Computed values

| Compound | Space group | Method | Result | measured |
|---|---|---|---|---|
| magnesium nickel silicide (Mg₃Ni₄Si₄) | Immm | r2SCAN | density 4.60 g/cm³; energy above competing phases 62 meV/atom; cohesive energy 4.23 eV/atom; states at Fermi level 0.36 per eV per atom | - |
| tantalum tin antimonide (Ta₆SnSb) | Pm3̄ | r2SCAN | density 14.95 g/cm³; energy above competing phases -5 meV/atom; cohesive energy 6.82 eV/atom; states at Fermi level 0.74 per eV per atom | - |
| pseudowollastonite-type barium germanate | - | r2SCAN | density 4.68 g/cm³; energy above competing phases -32 meV/atom; cohesive energy 5.39 eV/atom | BaGeO3 (hexagonal): density = 4.73 g/cm³ |
| Ni4Ge3Si | P21/m | r2SCAN | density 7.71 g/cm³; energy above competing phases 21 meV/atom; cohesive energy 4.67 eV/atom; states at Fermi level 0.27 per eV per atom | - |
| Tb₅Cu₂Bi intermetallic | I4/mcm | r2SCAN | density 9.12 g/cm³; energy above competing phases 7 meV/atom; states at Fermi level 0.86 per eV per atom | - |
| thallium barium selenide (Tl₂BaSe₂) | R3̄m | r2SCAN+rVV10 | density 7.02 g/cm³; energy above competing phases 7 meV/atom; cohesive energy 3.68 eV/atom | - |
| LiGeTaO5 | C2/c | r2SCAN | density 5.62 g/cm³; energy above competing phases 13 meV/atom; cohesive energy 5.93 eV/atom | - |
| Y₂MoTe₃O₁₂ | Pnma | r2SCAN+rVV10 | density 5.64 g/cm³; energy above competing phases -26 meV/atom; cohesive energy 5.38 eV/atom | - |